Computed values

1. F6HfRb2 (11-20) surface (space group No. 164), film thickness 12.2 Å: DFT-r2SCAN ionization potential 8.5 eV
2. NaF3 (space group R-3m), (11-20) surface, 3.7 Å film: DFT-r2SCAN ionization potential 8.8 eV
3. NaBGeO4 (space group I-4), (100) surface, 12.1 Å film: DFT-PBEsol ionization potential 6.5 eV
4. Ga3In3STe5 (space group No. 8), atomically thin sheet, number of layers: 1: HSE06+D3(BJ) (remark: doubtful) ionization potential 5.6 eV
5. HfO2 (110) surface (space group No. 12), film thickness 8.9 Å: WC ionization potential 7.1 eV
6. La2MgP2 (101) surface (space group No. 127), film thickness 10.6 Å: DFT-PBEsol ionization potential 2.7 eV
7. GeSSe3Zr (space group No. 36), atomically thin sheet, 2-layer stack: rVV10 ionization potential 5.2 eV
8. AsIRa2 (11-20) surface (space group No. 166), film thickness 7.4 Å: DFT-HSE06 ionization potential 3.1 eV
9. ordered Sn0.4Ge0.6Te (010) surface (space group No. 8), film thickness 6.4 Å: DFT-PBEsol ionization potential 4.6 eV
10. InAl3As3Sb (space group R3m), (11-20) surface, 4.2 Å film: SCAN+rVV10 ionization potential 5.6 eV
11. CFLaN2 (110) surface (space group No. 11), film thickness 6.3 Å: rev-vdW-DF2 (remark: doubtful: the cells may differ in a second way, such as a distortion that only some of them made, so their differences needn't come from the stated change) ionization potential 5.7 eV
12. ordered Hg0.2Zn0.8S0.2Te0.8 (11-20) surface (space group No. 160), film thickness 8.5 Å: r²SCAN+rVV10 ionization potential 5.5 eV
13. ordered Mg0.25Cd0.5Zn0.25S (11-20) surface (space group No. 160), film thickness 10.0 Å: HISS ionization potential 7.0 eV
14. PbSe5Sr4 (100) surface (space group No. 87), film thickness 4.9 Å: BEEF-vdW ionization potential 4.5 eV
15. F7Lu2Tl (100) surface (space group No. 65), film thickness 3.4 Å: DFT-HSE06 ionization potential 9.7 eV
16. As2F12Zn (space group No. 2), atomically thin sheet, 2-layer stack: HSE06+D3 ionization potential 12.5 eV
17. ordered InP0.4As0.6 (100) surface (space group No. 5), film thickness 4.7 Å: HISS ionization potential 5.1 eV
18. CaCl2, (101)-oriented slab, ≈14-Å-thick layer: DFT-r2SCAN ionization potential 7.6 eV
19. As2Ba2Mg (100) surface (space group No. 36), film thickness 6.8 Å: DFT-HSE06 ionization potential 3.5 eV
20. ordered Cd0.5Zn0.5O (100) surface (space group No. 33), film thickness 11.8 Å: r²SCAN+rVV10 ionization potential 5.7 eV
21. Cl2H3Rb5 (010) surface (space group No. 12), film thickness 6.5 Å: HSE12s (remark: doubtful: the cells may differ in a second way, such as a distortion that only some of them made, so their differences needn't come from the stated change) ionization potential 4.0 eV
22. NiO3Sr (001) surface (space group No. 62), film thickness 5.3 Å: DFT-PBEsol ionization potential 5.2 eV
23. Ba2HfOS3 (010) surface (space group No. 71), film thickness 12.4 Å: DFT-PBEsol ionization potential 4.3 eV
24. zircon-type GdO4V (100) surface, film thickness 7.2 Å: DFT-HSE06 ionization potential 8.3 eV
25. Cs2I3K (11-20) surface (space group No. 164), film thickness 5.2 Å: DFT-HSE06 ionization potential 6.1 eV
26. SnZrBr6 (space group C2/m), sheet, 2 layers: r²SCAN+D3(BJ) ionization potential 6.4 eV
27. MgPb2S3 (010) surface (space group No. 71), film thickness 11.5 Å: DFT-PBEsol ionization potential 4.2 eV
28. IrAsTe (space group P213), (001) surface, 15.4 Å film: DFT-HSE06 ionization potential 5.3 eV
29. LaYSc2O6 (space group Pmn21), (110) surface, 9.3 Å film: HISS+SOC ionization potential 6.2 eV
30. TiGeO4 (space group C2/m), (100) surface, 9.3 Å film: DFT-HSE06 ionization potential 7.2 eV
31. ordered WSe0.5Te1.5 (space group No. 10), atomically thin sheet, 4-layer stack: DFT-r2SCAN ionization potential 4.6 eV
32. CsS2SeTi (100) surface (space group No. 2), film thickness 10.8 Å: GAM ionization potential 4.8 eV